At the rev-vdW-DF2 level, an adatom of O on free-standing monolayer WSi2N4 (remark: not checked against measurements) shows a binding energy of the free neutral atom to the sheet (positive if bound) of 2.81 eV.